Simulation summary

According to vdW-DF3-opt2, Sb2SiTe4 (space group R-3m) has a magnetic moment of 0.0 μB/atom.

According to DFT (r2SCAN), the MgAg5Zn4(110) surface (space group P4/mmm) has a surface energy of 1.0 J/m2.

At the BSE on r²SCAN level, jeppeite (potassium hexatitanate) (space group C2/m) (element: O, site: O7) shows a depth of the O K edge's first peak under the conduction band by the Bethe-Salpeter equation of 1.0 eV and a linear dichroism of the O K edge of 2.30 Mb.

According to hybrid DFT (HSE06), BaGd2O4 (space group Pnma) has a calculated least direct gap of 4.68 eV and a calculated band gap with spin-orbit coupling of 4.66 eV.

According to DFT (r2SCAN), LiPd3In4 (space group R-3m) has a magnetic moment of 0.0 μB/atom.

According to DFT (r2SCAN), the CaPdGe2(100) surface (space group Cmcm) has a surface energy of 0.9 J/m2.

At the an optimally tuned hybrid with spin-orbit coupling level, Sr6GaN5 (space group P6_3/mcm) shows a calculated band gap of 1.3 eV.

According to r²SCAN+rVV10, Mg3ZnS4 (space group Pmn2_1) (temperature: 300) has a lattice thermal conductivity along c at 300 K by the Boltzmann equation in r2SCAN of 14.16 W/(m K).

At the r²SCAN+rVV10 level, GaAl4Sb5 (space group I-4) shows a magnetic moment of 0.0 μB/atom.

At the DFT (r2SCAN) level, the Au6Cd8Al(10-10) surface (space group R-3) shows a surface energy of 0.8 J/m2.

According to r²SCAN+U, V2O3F (space group Cmcm) has a density of 4.43 g/cm³ and an energy above competing phases of 3 meV/atom. Experimentally, V2O3F (rutile, P42/mnm) has a density of 4.57 g/cm³ (X-ray density, X-ray cell).

According to DFT (r2SCAN), Sc3AgS (space group Cmcm) has a formation energy of -1.0 eV/atom.